Computed values

Calculations on aluminum replacing silicon (Al_Si) (next to 6 Co, 1 Ni and 6 Si) in Co3NiSi4 [R3] (6.25% Al) with SCAN yield an electronic DOS in a window of about ±0.4 eV centered on the Fermi energy of 0.311 states/eV per atom.
With DFT-PBE, we obtain for Pt3Se4Te2 [P3m1] an electronic DOS in a window of about ±0.4 eV centered on the Fermi energy of 0.304 states/eV per atom.